Simulation summary

When monoclinic ZnAl₂Si₂ (space group P2/c) is calculated with DFT (r2SCAN), the net magnetic moment μ is 0.00 μ_B/atom. We ran DFT (r2SCAN) on tetragonal ZrFeAl₄ (space group P4/nmm) and found that its net magnetic moment μ is 0.00 μ_B/atom. When triclinic ScCrTaO₇ (space group P1̄) is calculated with r2SCAN+rVV10, the net magnetic moment μ is 0.00 μ_B/atom. When rhombohedral Y₂Fe₁₇N₃ is calculated with DFT (r2SCAN), the net magnetic moment μ is 2.02 μ_B/atom. We ran r2SCAN+U on BiMn2O6 (space group P-31m) and found that its net magnetic moment μ is 0.00 μ_B/atom. We ran r2SCAN+U on orthorhombic NiFeO(PO₄) (space group Pnma) and found that its net magnetic moment μ is 0.00 μ_B/atom. When monoclinic CuInXeBr₄ (space group P2/c) is calculated with r2SCAN+rVV10, the net magnetic moment μ is 0.00 μ_B/atom. We ran r2SCAN+rVV10 on monoclinic Mg₂Ti₂Se₅ (space group C2/m) and found that its net magnetic moment μ is 0.01 μ_B/atom.